First-principles data

At the SCAN level, a neutral Ga vacancy in Ca5GaGe2 (I4/mcm) (32-atom cell) shows a density of states within about 0.4 eV of the Fermi level of 0.535 states/eV per atom.

At the HLE17 level, Mg3Pt4Cd (Fmmm) shows a density of states within about 0.4 eV of the Fermi level of 0.237 states/eV per atom.

At the optB88-vdW level, a neutral C vacancy (next to 4 Al and 2 Hf) in HfAlC2 (P4/mmm) (32-atom cell) shows a density of states within about 0.4 eV of the Fermi level of 0.361 states/eV per atom.

According to r2SCAN-L, a Pdᵢ⁰ center in F₅PdTl₂ (P4/mmm) (32-atom cell) has a density of states within about 0.4 eV of the Fermi level of 0.224 states/eV per atom.